compound, system, method, remark, 0→1 transition wavenumber (Morse oscillator estimate) [1/cm]
α-cristobalite SiO₂(101) with a single-silanol density of 4.9 nm⁻², "band of the O-H stretch of weakly hydrogen-bonded OH bonded to Si (the higher in wavenumber of 2 such; 2 modes per cell) at the reacting site before the step O-H* + SiH2I2 → O-SiH2I* + HI, 1.6 nm² cell", r2SCAN+rVV10, such values missed their lab check in r2SCAN+rVV10; rough for a hydrogen-bonded group, 3582